## silicon vacancy (V_Si) near the interface of SiO2 with (110)-oriented Si0.75Ge0.25 coherently strained to silicon, depth 8.7 Å in Si0.75Ge0.25 from interface 1, 4 Si nearest neighbours
TASK results
remark: one site in one model; shallow levels aren't counted; a nearby site is lower; a lower state of another sort isn't counted
energetically favoured charge state with E_F at the top of the Si0.75Ge0.25 valence band: 0.00 e
most stable defect charge when the Fermi energy is at the bottom of the Si0.75Ge0.25 conduction band: -2 e